We ran hybrid DFT (HSE06) on orthorhombic SnCsAsTe [Pmn2_1] and found that its computed least direct gap is 0.88 eV.
When rhombohedral AuFe3MnN4 [R3m] is calculated with DFT (r2SCAN), the volume is 11.7 Å³/atom.
We ran DFT (r2SCAN) on monoclinic Cu14Pt21Li4 [C2/m] and found that its density is 15.55 g/cm³, its energy above competing phases is 31 meV/atom, its cohesive energy is 4.88 eV/atom and its states at Fermi level is 0.45 per eV per atom.
When hexagonal GaFe3Ge2 [P6/mmm] is calculated with DFT (r2SCAN), the magnetic moment is 0.00 μB/atom.
We ran G0W0 with spin-orbit coupling on monoclinic SnTh4Y2Se12 [C2/m] and found that its computed band gap is 2.96 eV.
When monoclinic MoV2TiO10 [P2_1] is calculated with hybrid DFT (HSE06), the computed band gap is 3.06 eV.
We ran DFT (r2SCAN) on tetragonal MgTl2O4 [P4_122] and found that its shear modulus is 39 GPa and its Young's modulus is 107 GPa.
When trigonal Ru3B [P-3m1] is calculated with DFT (r2SCAN), the shear modulus is 171 GPa and the Young's modulus is 435 GPa.
We ran HSEsol on tetragonal AlK2H5 [P4/mmm] and found that its formation energy is -0.30 eV/atom.
We ran r2SCAN+rVV10 on KSr2YPtZn3 [P3m1] and found that its formation energy is -0.44 eV/atom.
When TaVO5 [Pnma] is calculated with hybrid DFT (HSE06), the computed least direct gap is 3.58 eV and the computed band gap with spin-orbit coupling is 3.55 eV.
When BaNdCdPSe2 [Cmcm] is calculated with DFT (r2SCAN), the volume is 28.5 Å³/atom.
When the (110) surface of HgZnTe2 [I-42d] is calculated with DFT (r2SCAN), the ionization potential is 5.26 eV.
We ran DFT (r2SCAN) on the trigonal GeSi(01-13) surface [P-3m1] (remark: may be polar) and found that its surface energy is 1.35 J/m2.
We ran hybrid DFT (HSE06) on triclinic Al16Zn8Li16Se37S2 [P1] and found that its computed band gap is 3.17 eV.
We ran r2SCAN+rVV10 on the rhombohedral Li4NaKSb2(0001) surface [R-3m] and found that its surface energy is 0.40 J/m2.